First-principles data

Q: What does DD-RSH-CAM give for interstitial Li in fluorite CaF2 (remark: this charge state isn't settled)?
A: The shortest Li–F bond length, q = +1 is 2.17 Å.